DFT results

formula, symmetry, functional, mean nearest-neighbour (NN) distance of bismuth for a coordination number of 2 [angstrom]
Bi5 Cs6 Sb1 Sn2, "P1, No. 1", r2SCAN meta-GGA, 3.013